Hf4CO (space group P2/m) was studied in HSEsol, where its volume equals 15.5 Å³ per atom.
Within AM05, WTiSiN (space group Pmm2) is found to have a calculated band gap of 0.00 eV.
LuTaGe4 (space group Amm2) was studied in rev-vdW-DF2, where its calculated band gap equals 0.00 eV.
ZrNbBi (space group I4/mmm) was studied in r2SCAN meta-GGA (remark: without LO-TO splitting), where its highest zone-center phonon frequency equals 215 cm⁻¹.